Calculated properties

* Mg2TiGeO6 (R3), temperature: 300: DFT-HSE06 lattice thermal conductivity (LTC) along the highest-LTC direction, HSE06-BTE, 300 K 10.49 W/m-K, orientation-averaged phonon thermal conductivity at 300 K excluding phonon-isotope scattering (BTE with the HSE06 hybrid functional) 10.31 W/m-K, 4ph share of the total scattering rate of heat-carrying phonons at 300 K (HSE06 phonon BTE) 3.7 %, cutoff MFP giving half of the total lattice thermal conductivity at 300 K by the BTE with the HSE06 hybrid functional 51.7 nm, aa component of the lattice thermal conductivity tensor at 300 K (phonon Boltzmann equation, DFT-HSE06) 10.49 W/m-K, κ_lat along the b axis at 300 K from the phonon Boltzmann equation in HSE06 10.49 W/m-K
* tetragonal MgAl₂SiP₄ (I4̄2m), temperature: 300: DFT-HSE06 lattice thermal conductivity (LTC) along the highest-LTC direction, HSE06-BTE, 300 K 43.68 W/m-K, orientation-averaged phonon thermal conductivity at 300 K excluding phonon-isotope scattering (BTE with the HSE06 hybrid functional) 44.32 W/m-K, 4ph share of the total scattering rate of heat-carrying phonons at 300 K (HSE06 phonon BTE) 6.8 %, cutoff MFP giving half of the total lattice thermal conductivity at 300 K by the BTE with the HSE06 hybrid functional 231.5 nm, aa component of the lattice thermal conductivity tensor at 300 K (phonon Boltzmann equation, DFT-HSE06) 43.68 W/m-K, κ_lat along the b axis at 300 K from the phonon Boltzmann equation in HSE06 43.68 W/m-K
* behierite (TaBO₄), temperature: 300: DFT-HSE06 lattice thermal conductivity (LTC) along the highest-LTC direction, HSE06-BTE, 300 K 55.72 W/m-K, orientation-averaged phonon thermal conductivity at 300 K excluding phonon-isotope scattering (BTE with the HSE06 hybrid functional) 48.54 W/m-K, 4ph share of the total scattering rate of heat-carrying phonons at 300 K (HSE06 phonon BTE) 2.5 %, cutoff MFP giving half of the total lattice thermal conductivity at 300 K by the BTE with the HSE06 hybrid functional 196.1 nm, aa component of the lattice thermal conductivity tensor at 300 K (phonon Boltzmann equation, DFT-HSE06) 44.69 W/m-K, κ_lat along the b axis at 300 K from the phonon Boltzmann equation in HSE06 44.69 W/m-K
* orthorhombic TlCu₃Sc₂S₅ (Cmcm), temperature: 300: DFT-HSE06 lattice thermal conductivity (LTC) along the highest-LTC direction, HSE06-BTE, 300 K 1.48 W/m-K, orientation-averaged phonon thermal conductivity at 300 K excluding phonon-isotope scattering (BTE with the HSE06 hybrid functional) 1.04 W/m-K, 4ph share of the total scattering rate of heat-carrying phonons at 300 K (HSE06 phonon BTE) 15.8 %, cutoff MFP giving half of the total lattice thermal conductivity at 300 K by the BTE with the HSE06 hybrid functional 11.1 nm, aa component of the lattice thermal conductivity tensor at 300 K (phonon Boltzmann equation, DFT-HSE06) 1.48 W/m-K, κ_lat along the b axis at 300 K from the phonon Boltzmann equation in HSE06 0.66 W/m-K
* O3-NaScO2 (R-3m), temperature: 300: DFT-HSE06 lattice thermal conductivity (LTC) along the highest-LTC direction, HSE06-BTE, 300 K 15.06 W/m-K, orientation-averaged phonon thermal conductivity at 300 K excluding phonon-isotope scattering (BTE with the HSE06 hybrid functional) 12.24 W/m-K, 4ph share of the total scattering rate of heat-carrying phonons at 300 K (HSE06 phonon BTE) 9.4 %, cutoff MFP giving half of the total lattice thermal conductivity at 300 K by the BTE with the HSE06 hybrid functional 14.6 nm, aa component of the lattice thermal conductivity tensor at 300 K (phonon Boltzmann equation, DFT-HSE06) 15.06 W/m-K, κ_lat along the b axis at 300 K from the phonon Boltzmann equation in HSE06 15.06 W/m-K
* CaMgSn3O8 (P63mc), temperature: 300: DFT-HSE06 lattice thermal conductivity (LTC) along the highest-LTC direction, HSE06-BTE, 300 K 12.38 W/m-K, orientation-averaged phonon thermal conductivity at 300 K excluding phonon-isotope scattering (BTE with the HSE06 hybrid functional) 10.55 W/m-K, 4ph share of the total scattering rate of heat-carrying phonons at 300 K (HSE06 phonon BTE) 3.1 %, cutoff MFP giving half of the total lattice thermal conductivity at 300 K by the BTE with the HSE06 hybrid functional 92.6 nm, aa component of the lattice thermal conductivity tensor at 300 K (phonon Boltzmann equation, DFT-HSE06) 12.38 W/m-K, κ_lat along the b axis at 300 K from the phonon Boltzmann equation in HSE06 12.38 W/m-K
* HfAs2S2 (R-3m), temperature: 300: HSE06+D3 (remark: without scattering by electrons) lattice thermal conductivity (LTC) along the highest-LTC direction, HSE06-BTE, 300 K 26.63 W/m-K, orientation-averaged phonon thermal conductivity at 300 K excluding phonon-isotope scattering (BTE with the HSE06 hybrid functional) 18.24 W/m-K, aa component of the lattice thermal conductivity tensor at 300 K (phonon Boltzmann equation, DFT-HSE06) 26.63 W/m-K, κ_lat along the b axis at 300 K from the phonon Boltzmann equation in HSE06 26.63 W/m-K, c-axis lattice thermal conductivity at 300 K from the Boltzmann transport equation with HSE06 1.27 W/m-K
* monoclinic ordered In₀.₂Al₀.₈N (P2₁), temperature: 300, grain: 20: DFT-HSE06 lattice thermal conductivity (LTC) along the highest-LTC direction, HSE06-BTE, 300 K 80.47 W/m-K, orientation-averaged phonon thermal conductivity at 300 K excluding phonon-isotope scattering (BTE with the HSE06 hybrid functional) 70.55 W/m-K, 4ph share of the total scattering rate of heat-carrying phonons at 300 K (HSE06 phonon BTE) 2.0 %, cutoff MFP giving half of the total lattice thermal conductivity at 300 K by the BTE with the HSE06 hybrid functional 883.6 nm, aa component of the lattice thermal conductivity tensor at 300 K (phonon Boltzmann equation, DFT-HSE06) 66.52 W/m-K, κ_lat along the b axis at 300 K from the phonon Boltzmann equation in HSE06 80.47 W/m-K
* ScGa2RhO6 (Cm): DFT-HSE06 lattice thermal conductivity (LTC) along the highest-LTC direction, HSE06-BTE, 300 K 50.01 W/m-K
* monoclinic Lu₂MoO₆ (P2/c), temperature: 300: DFT-HSE06 lattice thermal conductivity (LTC) along the highest-LTC direction, HSE06-BTE, 300 K 4.42 W/m-K, orientation-averaged phonon thermal conductivity at 300 K excluding phonon-isotope scattering (BTE with the HSE06 hybrid functional) 3.73 W/m-K, 4ph share of the total scattering rate of heat-carrying phonons at 300 K (HSE06 phonon BTE) 4.6 %, cutoff MFP giving half of the total lattice thermal conductivity at 300 K by the BTE with the HSE06 hybrid functional 35.0 nm, aa component of the lattice thermal conductivity tensor at 300 K (phonon Boltzmann equation, DFT-HSE06) 3.31 W/m-K, κ_lat along the b axis at 300 K from the phonon Boltzmann equation in HSE06 4.42 W/m-K
* MgBeS2 (Pna21), temperature: 300: DFT-HSE06 lattice thermal conductivity (LTC) along the highest-LTC direction, HSE06-BTE, 300 K 21.02 W/m-K, orientation-averaged phonon thermal conductivity at 300 K excluding phonon-isotope scattering (BTE with the HSE06 hybrid functional) 19.75 W/m-K, 4ph share of the total scattering rate of heat-carrying phonons at 300 K (HSE06 phonon BTE) 6.0 %, cutoff MFP giving half of the total lattice thermal conductivity at 300 K by the BTE with the HSE06 hybrid functional 123.3 nm, aa component of the lattice thermal conductivity tensor at 300 K (phonon Boltzmann equation, DFT-HSE06) 18.31 W/m-K, κ_lat along the b axis at 300 K from the phonon Boltzmann equation in HSE06 21.02 W/m-K
* orthorhombic TlCuThTe₃ (Pnma), temperature: 300: DFT-HSE06 lattice thermal conductivity (LTC) along the highest-LTC direction, HSE06-BTE, 300 K 0.64 W/m-K, orientation-averaged phonon thermal conductivity at 300 K excluding phonon-isotope scattering (BTE with the HSE06 hybrid functional) 0.56 W/m-K, 4ph share of the total scattering rate of heat-carrying phonons at 300 K (HSE06 phonon BTE) 11.3 %, cutoff MFP giving half of the total lattice thermal conductivity at 300 K by the BTE with the HSE06 hybrid functional 19.2 nm, aa component of the lattice thermal conductivity tensor at 300 K (phonon Boltzmann equation, DFT-HSE06) 0.51 W/m-K, κ_lat along the b axis at 300 K from the phonon Boltzmann equation in HSE06 0.64 W/m-K